DFT results

gas-phase dissociation InH(OEt)⁺ → InH⁺ + OEt / ωB97M-V//ωB97X-D3(BJ) (remark: not checked against measurements; a structure keeps a stray imaginary mode) / D(0 K) 3.01 eV
the aqueous cleavage of the Ga-N bond of Ga(OH)2(H2O)-NHGa(OH)2(H2O) (a cluster model of GaN) by oxalic acid, 3 further explicit waters, etchant at 1 mol/L, a path on which the metal first binds the new group / ωB97M-V/C-PCM//B3LYP-D4 (remark: this method missed its lab check; rough, as its top isn't a saddle; the metal has fewer neighbors than in many solids, so may react far more easily than its film; the metal may hold too few waters; ωB97M-V's barriers on metals are below measured ones; forms with a further bridge, which can be much lower, were left out) / Gibbs free energy barrier at 25 °C (largest rise from the reactants or any preceding minimum) 59.3 kJ mol⁻¹ / log₁₀(k_TST/s⁻¹) per bond (25 °C, [etchant] = 1 M) 2.4
amorphous Si40C44H60 (SiC:H, [H] = 42 at.%), reaction Si-H + H2O → Si-OH + H2 of one molecule with one Si-H bond, r(Si–H) = 1.49 Å, one bond selected for low E_product, attacked Si CN = 1 (H) + 3 (C), leaving H CN = 1 (Si) / r²SCAN on r²SCAN+rVV10 geometries (remark: not checked against measurements; the glass is a bond-switching model) / energy of the unreacted molecule adjacent to the bond vs. the isolated molecule and guest-free glass -0.23 eV
zinc-blende SiGe in F-43m, Rh on Si's site, an ordered alloy, in its lowest form at each charge / HSE06 hybrid DFT (remark: not checked against measurements) / relaxation volume in charge state +1 with the Fermi level at the valence band maximum -1.2 Å³ / ΔV_rel (q = +1, E_F = E_C) -4.0 Å³ / strain derivative of the defect formation energy, dE_f/dε, for biaxial tension in the (001) plane, q = +1, E_F at the VBM 8 meV/% / formation energy change per unit tensile strain under [110] uniaxial stress, q = +1, E_F at the valence band maximum 4 meV/%
an S vacancy near the interface of h-BN on monolayer MoS2, 1.5 Å into the monolayer MoS2 from interface 1, total charge 0, reaction: the S vacancy + H2 → 2 H on its cations / r²SCAN+rVV10 (remark: one path at one site in one model; may include a change elsewhere in the stack; a lower spin state wasn't relaxed; only H's modes are counted; not checked against measurements) / ZPE correction to the forward barrier (H) 0.008 eV / ZPE correction to the forward barrier (D) 0.006 eV / ΔE_ZPE,rev (H) -0.021 eV / zero-point correction to the reverse barrier with deuterium -0.015 eV / zero-point energy contribution to ΔE of reaction, with hydrogen 0.029 eV / zero-point energy correction to the reaction energy, with deuterium 0.021 eV
ZnGaInO4 in P2/m, point defect F_i, ordered cations, spin moment of 2 μB in the +1 charge state and 1 μB in the 0 charge state, with the 0 state in a metastable geometry / HSE06 hybrid DFT (remark: the same atoms are lower as another defect; such energies were too low in their lab check) / E_em for electron capture at q = +1 (vertical, if radiative) 1.11 eV / vertical photoionisation energy for hole release from charge state +1 1.91 eV
cyclo[C(CH2CH3)(SiH3)CHCHCHCH] adsorbed on Si-terminated CoSi2(111) / r²SCAN+rVV10//rev-vdW-DF2 (remark: the same calculation in rev-vdW-DF2 missed its lab check) / binding energy to the surface (negative if bound) -0.63 eV / formation energy (gas-phase references: CH4, SiH4, H2) 7.54 eV
amorphous AlF3, reaction Al* + F* + H2(g) → AlH* + HF(g) at a top Al atom (originally bonded to 5 F), surface unit cell of 1.39 nm² / r²SCAN+rVV10 (remark: not checked against measurements; one site of one small amorphous model) / reaction energy of the ligand's uptake 1.81 eV